Calculated properties

Al5Hf2Ir in C2/m | r²SCAN | average Hf-site bond length (12 nearest neighbors): 2.877 Å